DFT results

monoclinic Mg2ZnCd3Se3Te3 [No. 8] by r2SCAN+rVV10 (remark: doubtful: it includes the strain energy of another functional's geometry) → ΔE_mix vs. R3m MgCdSeTe and R3m ZnCdSeTe 0.580 meV/atom